DFT results

Task: estimate the revPBE result for TaNbO4 (Cmmm).
Answer: mean atomic volume 12.1 Å³ per atom

Q: What does PBE give for PbGe11 (P3m1, no. 156)?
A: The E_form is 0.09 eV/atom.